Computed values

Task: estimate the r2SCAN result for H interstitial near the interface of SiO2 on the (0001) and (000-1) faces of 4H-SiC, model 3 (2.3 Å into the 4H-SiC from interface 2, the C face, (000-1), of 4H-SiC against SiO2, bonded to 1 C at charge +1, bonded to 3 Si at charge -1) (remark: one site in one model; its depth differs with its charge; the same calculation in HSE06 missed its lab check).
Answer: trap energy ET − EV for the +1/-1 transition, with EV of 4H-SiC 1.73 eV